Calculations on v$_{\mathrm{Pd}}^{0}$ (next to 2 In, 8 Pd and 2 Ti) in InPd$_{6}$Ti (P4/mmm, #123) (32-atom supercell, referenced to the pure elements) with r2SCAN+D3(BJ)-ATM yield a ΔE$_{f}$ of 1.79 eV.
With HSE06 hybrid DFT, we obtain for Cu$_{\mathrm{Zn}}$ (site 2 of 2) in Zn$_{3}$MnTe$_{4}$ (P$\bar{4}$2m, #111) (1/12 substitution) a calculated widest band gap in the vicinity of the Fermi level of 1.958 eV, a calculated electronic gap between occupied and empty levels of 0.000 eV, a cell spin magnetic moment of 1 μ_B and a maximum site-projected spin moment of 4.415 μ_B.